[r2SCAN+rVV10] triclinic Bi₂HgF₁₂ (space group P-1): electrons per atom (filled shells, Bi 6s) = 0.9, band centre from the valence band top (filled shells, Bi 6s) = -8.12 eV, electrons per atom (filled shells, Bi 6p) = 0.8, band centre from the valence band top (filled shells, Bi 6p) = -3.45 eV, electrons per atom (filled shells, Hg 5d) = 9.9, band centre from the valence band top (filled shells, Hg 5d) = -3.11 eV
[r2SCAN+rVV10] monoclinic Ag₂GeSbTe₄ (space group P2/m): electrons per atom (filled shells, Ag 4d) = 9.8, band centre from the Fermi level (filled shells, Ag 4d) = -4.42 eV, electrons per atom (filled shells, Ge 4s) = 1.8, band centre from the Fermi level (filled shells, Ge 4s) = -7.56 eV, electrons per atom (filled shells, Ge 4p) = 2.2, electrons per atom (filled shells, Sb 5s) = 1.9
[r2SCAN] monoclinic Pt₂Ag₅Au₄ (space group P2/m): electrons per atom (filled shells, Pt 5d) = 9.2, band centre from the Fermi level (filled shells, Pt 5d) = -2.65 eV, electrons per atom (filled shells, Ag 4d) = 9.9, band centre from the Fermi level (filled shells, Ag 4d) = -4.52 eV, electrons per atom (filled shells, Au 5d) = 9.8, band centre from the Fermi level (filled shells, Au 5d) = -4.29 eV
[r2SCAN+rVV10] t-barium tin tetrafluoride: electrons per atom (filled shells, F 2p) = 5.7, band centre from the valence band top (filled shells, F 2p) = -3.54 eV
[r2SCAN] BaSc4Si5O17 (space group P21/m): electrons per atom (filled shells, O 2p) = 5.1, band centre from the valence band top (filled shells, O 2p) = -2.35 eV
[r2SCAN+rVV10] NaNpI4 (space group C2/m): electrons per atom (filled shells, Np 6d) = 1.9, electrons per atom (filled shells, Np 5f) = 4.2, band centre from the valence band top (filled shells, Np 5f) = -0.47 eV, electrons per atom (filled shells, I 5p) = 5.3, band centre from the valence band top (filled shells, I 5p) = -2.29 eV
[r2SCAN] TbPt2Sn (space group P63/mmc): electrons per atom (filled shells, Sn 5p) = 2.8, band centre from the Fermi level (filled shells, Sn 5p) = -3.64 eV
[r2SCAN+rVV10] orthorhombic ditellurium bromide (Te₂Br) (space group Pnma): electrons per atom (filled shells, Te 5s) = 1.9, band centre from the valence band top (filled shells, Te 5s) = -11.48 eV, electrons per atom (filled shells, Te 5p) = 3.8, band centre from the valence band top (filled shells, Te 5p) = -3.33 eV, electrons per atom (filled shells, Br 4p) = 5.4, band centre from the valence band top (filled shells, Br 4p) = -2.69 eV